Simulation summary

compound & space group & functional & result \\
\hline
Hg3Zn2Se5 & Imm2 & DFT-PBEsol & lowest zone-center optical phonon frequency (negative if imaginary) 21.31 cm-1; mean κ$_{lat}$ (T = 300 K) 1.106 W/(m·K); directionally averaged lattice thermal conductivity at 300 K without isotope scattering 1.111 W/(m·K) \\
ordered Mg$_{0.5}$Zn$_{0.5}$S & P3m1 & DFT-PBEsol & cell volume per atom 20.8 Å³ per atom \\
Pb2Ge3Si3 & Pm & DFT (r2SCAN) & cell volume per atom 25.5 Å³ per atom \\
TiMo & I4/mmm & DFT (LDA) & density of states within about 0.2 eV of the Fermi energy 1.330 states/eV per atom \\